Simulation summary

r²SCAN predicts that C1 Sc1 Si2 Y3 (Immm, No. 71) has an elastic constant (C44) of 51.3 GPa, an elastic constant (C55) of 46.4 GPa and an elastic constant (C66) of 61.6 GPa.
r²SCAN predicts that Cu1 Pd6 Ta1 (P4/mmm, No. 123) has a quadrupole coupling size (Cu) of 3.71 MHz and a highest NQR line (Cu) of 1.85 MHz.